First-principles data

Li2Ag4ZnGa (P4/mmm) by GGA-PBE (remark: doubtful: it includes the strain energy of another functional's geometry) → energy relative to the composition-weighted average of LiAg2Ga and LiAg2Zn in their Fm-3m forms -2.643 meV/atom